Calculated properties

Calculations on Cu migration by the vacancy mechanism in fcc Ir (Fm-3m) (path: the lowest for long-range travel, on Ir's site, paired with a vacancy of Ir) with PBEsol (remark: a rival form or path lies close; this method missed its lab check) yield a ΔVm (> 0 if the migration barrier rises under compression) of 2.1 Å³, a minimum ∂Em/∂ε_biax over orientations, (111) plane, tensile strain positive of -122 meV/%, a highest slope of migration energy vs. tensile biaxial strain in the (111) plane among hop orientations of -51 meV/%, a minimum strain derivative of the migration barrier over orientations, uniaxial stress along [100] (tensile strain positive) of -142 meV/% and an upper limit over orientations of the slope of hopping barrier versus tensile strain, uniaxial loading along [100] of 39 meV/%.